| compound | space group | method | result |
|---|---|---|---|
| MnGa2S2Se2 | P1 | r²SCAN+rVV10 | E_f -0.88 eV/atom |
| Li2Ge2Se3 | C2/m | DFT (PBEsol) | bulk modulus B_0 26 GPa |